At the RPBE//r2SCAN+rVV10 level, the reaction O-Mo(NtBu)2(NMe2)* + H2O → O-Mo(NtBu)2(OH)* + HNMe2 (co-reactant's ligand exchange; following O-H* + Mo(NtBu)2(NMe2)2 → O-Mo(NtBu)2(NMe2)* + HNMe2; the grafted Mo is bonded to one O of the surface) on α-cristobalite SiO2(101) terminated by 4.9 non-geminal single silanol groups per nm² (1.63 nm² surface cell) (remark: r2SCAN+rVV10 missed its lab check on barriers) shows a surface reaction barrier from the adsorbed reactant, E_act of 0.77 eV, an apparent activation energy (TS relative to the separated reactants) of 0.48 eV, a ΔE‡_rev (adsorbed products) of 0.57 eV and an energetic span of the reaction path, desorption included (largest rise from any state to a later one) of 0.77 eV.
At the r2SCAN+rVV10 level, Si(100)-(2×1):H (one H on each dimer atom) after adsorbing 0.8 HCl per nm² (1.18 nm² surface cell) (remark: a rebuilt layer, which a real surface needn't reach; from a provisional projection) shows a mean H-Si ICOHP for added H bonded to 1 Si of -6.01 eV and a mean H-Si bond order (ICOBI) for added H bonded to 1 Si of 0.94.
At the transition-state theory on ωB97M-V//r2SCAN+rVV10 level, the reaction O-[C5H13O2Si]* + MoO2Cl2 → O-MoOCl2(O[C5H13O2Si])* at a full inhibitor layer of trimethoxy(propyl)silane (bound by Si(nPr)(OMe)3 + H* → SiC5H13O2* + CH4O; 1.6 per nm²) on a-Ta2O5 (4.7 OH/nm²) (lateral cell area 1.27 nm², under 10 Pa of gas) (remark: not checked against measurements; one patch of a glass that a learned potential made; the product can fall back, so it assumes a further step that takes 1 s; the slab has a lower form; with estimated vibrations) shows a log10 of the net turnover frequency in s⁻¹ at 250 °C, neglecting competing reactions of -8.6, a log10 of the net turnover frequency in s⁻¹ at 400 °C, neglecting competing reactions of -9.8 and a log10 of the net turnover frequency in s⁻¹ at 550 °C, neglecting competing reactions of -10.5.
According to HSE06 on r2SCAN geometries, Ag migration by the interstitial mechanism in Mo2N (space group I41/amd) (remark: not checked against measurements; the host's order may not be its lowest; the perfect host can distort, which makes this less sure; a lower, rearranged form of the interstitial may be missing; a hybrid on so coarse a k-mesh is unreliable in a metal) has a migration barrier in all three dimensions of 2.02 eV.
According to r2SCAN, an O atom (bonded to 1 In and 2 Ga; 2.50 Å from the defect) at an O vacancy holding two H (charge +2; as one H on metal and a hydroxyl; the missing O was bonded to 3 In and 1 Ga; nearest metals In at 2.1 Å, In at 2.2 Å, Ga at 2.3 Å, In at 2.4 Å and Ga at 3.4 Å) in amorphous InGaZnO4 (remark: not checked against measurements; a learned potential made the glass; without the cell's charged background, about 0.2 eV higher per unit of positive charge; with the core hole its sign may differ) has an initial-state O 1s core-level binding energy shift relative to the O average in the defect-free film of 0.74 eV and an initial-state O 1s core-level binding energy shift relative to the same atom in the defect-free structure of 0.30 eV.
According to ωB97X-D3(BJ), gaseous SnF4(py) (name: tetrafluoro(pyridine)tin) has a ZPVE of 2.736 eV.
At the rev-vdW-DF2//r2SCAN+rVV10 level, the reaction [C5H6O2]H* + Ru(EtCp)(dmpd) → [C5H6O2]Ru(EtCp)* + Hdmpd (Ru(EtCp)(dmpd) = (2,4-dimethylpentadienyl)(ethylcyclopentadienyl)ruthenium) at a full inhibitor layer of acetylacetone (enol) (bound by Hacac → C5H7O2* + ½ H2; 2.5 per nm²) on bare Ru(0001) (1.57 nm² cell) (remark: not checked against measurements) shows a ΔE_rxn (separated reactants → adsorbed products) of 0.09 eV and a reaction energy to the fully separated products, referenced to the separated reactants of 0.85 eV.
At the ωB97M-V//ωB97X-D3(BJ) level, the unimolecular decomposition of the isolated MoOCl(OH) cation to MoOCl + OH⁺ (remark: not checked against measurements) shows a ΔE of dissociation at 0 K of 8.81 eV.
At the a mean-field microkinetic model on optB88-vdW//rev-vdW-DF2 (worse than guessing on published processes) level, thermal ALD of Mo on Mo(110) from MoI4, then HCOOH (doses: 10 Pa for 2 s then 100 Pa for 10 s, with 5 s purges) (remark: this model missed its lab check; saturation is unsure, as dense layers rebuild the surface; no growth of Mo, with solid MoO2 favoured; that may be false, as this functional puts deposition too far uphill) shows a net Mo deposition per ALD cycle at 200 °C of 0.00 atoms/nm², a net Mo deposition per ALD cycle at 300 °C of 0.00 atoms/nm² and a net Mo deposition per ALD cycle at 400 °C of 0.00 atoms/nm².
At the PBEsol level, rocksalt-structured Al0.75Sc0.25N with substitutional Ge (6.25% of cation sites) and charge-compensating cation vacancies (2.08% of cation sites) (unstressed, disorder represented by a single Al32Sc12Ge3N48 quasirandom cell) (remark: the same calculation in r2SCAN+rVV10 missed its lab check) shows a ΔE relative to wurtzite of 97.9 meV per formula unit.
According to r2SCAN+rVV10, a slab model of the orthorhombic Pca21 Hf0.5Zr0.5O2 (010) surface (free-standing, 6 cation layers) (polar axis along c, alternating Hf and Zr planes, 1 HF adsorbed per 27 Å² surface cell on each side) (remark: not checked against measurements) has an avg. cation Bader charge, cation layer no. 1 from surface, avg. of both faces of 2.64 e, an avg. cation Bader charge, cation layer no. 2 from surface, avg. of both faces of 2.66 e and an avg. cation Bader charge, cation layer no. 3 from surface, avg. of both faces of 2.67 e.
At the RPBE//r2SCAN+rVV10 level, the reaction Hf* + 4 F* + HBr(g) → Hf vacancy + HfF3Br(g) + HF(g) at a top Hf atom (originally bonded to 5 F and 1 O) on amorphous HfO2 film surface carrying 6.7 fluorine atoms per nm² (1.19 nm² surface cell) (remark: r2SCAN+rVV10 missed its lab check on which materials etch; one patch of a glass that a learned potential made; the surface is metastable, as it has a lower form) shows a ΔE_overall per atom removed of 1.73 eV.
According to PBE0-D3(BJ), the gas-phase reaction Ti(NEt2)4 → TiH(NEt2)3 + EtN=CHMe has a magnitude of the imaginary vibrational frequency at the first-order saddle point of 232 cm⁻¹, a breaking C-H bond length in the transition state of 2.134 Å, a breaking Ti-N bond length in the transition state of 2.413 Å and a r‡(Ti···H), forming of 1.811 Å.
According to ωB97M(2)//PBE0-D3(BJ), the gas-phase reaction Al(CH3CH(CH2)CH3)2Br → AlH(CH3CH(CH2)CH3)Br + CH3C(CH2)CH3 (remark: the same calculation in ωB97M-V missed its lab check) has a heat of reaction, ΔH, at 298 K of 111.1 kJ/mol.
At the RPBE//rev-vdW-DF2 level, *SiBr2I2 → *SiBr2I + *I on NbSi2(10-12) (Si-terminated) (remark: the reactant is unbound in this method, so this means little) shows an E_TS − E_IS, with the adsorbed reactant as initial state of 0.03 eV.
According to ωB97M-V without VV10//ωB97X-D3(BJ), gaseous AsN (name: arsenic mononitride) has a μ_tot of 3.30 D.